Q: What does r²SCAN on r²SCAN+rVV10 geometries give for the reaction B-O + NH3 → B-NH2 + H-O of one molecule with one B-O bond in borosilicate glass with an atomic ratio B:Si = 4:15 (modeled as Si30B8O72) (at one 1.36 Å bond picked for a low transition state, with the attacked B bonded to 3 O, and the leaving O to 1 B and 1 Si at an angle of 141° to the bond) (remark: barely checked against measurements; the glass is a bond-switching model; probably about 0.2 eV too low, to judge by coupled cluster on molecules)?
A: The barrier height ΔE‡ relative to the infinitely separated molecule and glass is 0.52 eV and the barrier to reaction from the molecule's energetically most favourable state beside the bond is 1.35 eV.

Q: What does ωB97X-D3(BJ) give for gaseous GaH2(NH2)⁻ (doublet, anion of: amidodihydridogallium) (remark: the ion is at best metastable)?
A: The Ga–H distance (center to ligand) is 1.618 Å, the distance between the gallium and nitrogen atoms is 1.940 Å, the H–Ga–H angle is 114 deg and the θ_H-Ga-N is 109 deg.

Q: What does LAK + Boltzmann transport with a constant mean free path give for La3Tl5 in Cmcm (r2SCAN structure, axes b < a < c) (remark: the same calculation in r2SCAN missed its lab check)?
A: The nH(295 K) from the magnitude of the mean Hall coefficient is 1.82 ×10²² cm⁻³ and the Hall mobility at 295 K normalized to a 1 nm mean free path is 1.08 cm² V⁻¹ s⁻¹.

Task: estimate the HSE06-D3(BJ)//r²SCAN+rVV10 result for the reaction Ge2H6(g) → GeH3* + GeH3* (dissociative adsorption) at the two atoms of one dimer (bare Si and bare Si) on H-terminated Si0.75Ge0.25(001)-(2×1) apart from the reaction site, pseudomorphically strained to Si (−1.0%) (2.36 nm² cell) (remark: not checked against measurements; one random arrangement of the alloy).
Answer: adsorption energy before reaction, E(adsorbed) − E(separated) -0.72 eV and E_rxn (product vs. separated reactants) -2.86 eV